Formula & Symmetry & System & Theory & Static dielectric constant ε$_s$ (AMSET input) & ħω_po [meV] \\
\hline
In2Se3 & Cc & temperature: 600, bands: hse06, carriers: electrons, doping: 19 & phonons at Γ and the response to a field (r²SCAN+rVV10) & 22.9 & 16 \\
hexagonal beryllium telluride (BeTe) & P6$_3$mc, hexagonal & - & phonons at Γ and the response to a field (r²SCAN) & 8.1 & 61 \\
chalcopyrite silver indium sulfide & I$\bar{4}$2d, tetragonal & temperature: 600, bands: hse06, carriers: holes, doping: 19 & phonons at Γ and the response to a field (r²SCAN+rVV10) & 9.5 & 35 \\
monoclinic MgZn$_2$Sb$_3$ & P2$_1$/c, monoclinic & temperature: 600, bands: hse06, carriers: holes, doping: 19 & phonons at Γ and the response to a field (r²SCAN) & 25.2 & 19 \\
InAlP2 & I-42d & temperature: 300, bands: hse06, carriers: electrons, doping: 19 & phonons at Γ and the response to a field (r²SCAN+rVV10) & 10.9 & 45 \\
cubic Zn$_3$As$_2$Se$_6$ & I$\bar{4}$3m, cubic & temperature: 900, bands: hse06, carriers: electrons, doping: 19 & phonons at Γ and the response to a field (r²SCAN) & 8.5 & 26 \\
monoclinic Se$_8$S & C2, monoclinic & - & phonons at Γ and the response to a field (r²SCAN+rVV10) & 11.0 & 15 \\
CsInSb2As2 & C2221 & temperature: 600, bands: hse06, carriers: electrons, doping: 19 & phonons at Γ and the response to a field (r²SCAN+rVV10) & 11.3 & 12 \\
orthorhombic NaZnSnSb & P2$_1$2$_1$2$_1$, orthorhombic & temperature: 600, bands: hse06, carriers: holes, doping: 19 & phonons at Γ and the response to a field (r²SCAN) & 22.6 & 13 \\
orthorhombic ZnSnAsP & I2$_1$2$_1$2$_1$, orthorhombic & - & phonons at Γ and the response to a field (r²SCAN) & 14.2 & 35 \\
tetragonal AgCuAl$_2$Se$_4$ & I$\bar{4}$2m, tetragonal & - & phonons at Γ and the response to a field (r²SCAN) & 8.7 & 38 \\
tetragonal ZnBiSb & P4$_1$2$_1$2, tetragonal & temperature: 600, bands: hse06, carriers: electrons, doping: 19 & phonons at Γ and the response to a field (r²SCAN) & 17.2 & 14 \\
tetragonal germanium dioxide (GeO$_2$) & I4$_1$/amd, tetragonal & temperature: 300, bands: hse06, carriers: electrons, doping: 19 & phonons at Γ and the response to a field (r²SCAN) & 10.8 & 86 \\
trigonal AgScSe$_2$ & P3m1, trigonal & temperature: 900, bands: hse06, carriers: electrons, doping: 19 & phonons at Γ and the response to a field (r²SCAN) & 18.1 & 30 \\
cubic LiLuSn & F$\bar{4}$3m, cubic & temperature: 300, bands: hse06, carriers: holes, doping: 19 & phonons at Γ and the response to a field (r²SCAN) & 15.6 & 22 \\
monoclinic Pt$_2$SnSiSe$_2$ & P2$_1$, monoclinic & temperature: 900, bands: hse06, carriers: holes, doping: 19 & phonons at Γ and the response to a field (r²SCAN+rVV10) & 23.8 & 26 \\
Ag2GeTe2Se & Cmc21 & temperature: 600, bands: hse06, carriers: holes, doping: 19 & phonons at Γ and the response to a field (r²SCAN+rVV10) & 15.9 & 19 \\
cubic ZnCo$_2$Se$_4$ & Fd$\bar{3}$m, cubic & temperature: 600, bands: hse06, carriers: electrons, doping: 19 & phonons at Γ and the response to a field (r²SCAN+rVV10) & 15.4 & 20 \\
GeI2 & P63/mmc & temperature: 600, bands: hse06, carriers: electrons, doping: 19 & phonons at Γ and the response to a field (r²SCAN+D4) & 20.9 & 18 \\
trigonal Mg$_3$SbAs & P3m1, trigonal & temperature: 600, bands: hse06, carriers: electrons, doping: 19 & phonons at Γ and the response to a field (r²SCAN+rVV10) & 23.9 & 28 \\
stannite Cu$_2$HgSiTe$_4$ & I$\bar{4}$2m, tetragonal & temperature: 300, bands: hse06, carriers: holes, doping: 19 & phonons at Γ and the response to a field (r²SCAN+rVV10) & 16.8 & 12 \\
AgGaTe2 & I-42d & temperature: 600, bands: hse06, carriers: electrons, doping: 19 & phonons at Γ and the response to a field (r²SCAN+rVV10) & 12.0 & 23 \\
cubic Ag$_3$Ge$_2$Si$_3$P$_6$ & I$\bar{4}$3m, cubic & temperature: 900, bands: hse06, carriers: electrons, doping: 19 & phonons at Γ and the response to a field (r²SCAN+rVV10) & 18.7 & 18 \\
orthorhombic In$_4$S$_3$ & Pnnm, orthorhombic & temperature: 600, bands: hse06, carriers: electrons, doping: 19 & phonons at Γ and the response to a field (r²SCAN) & 24.0 & 19 \\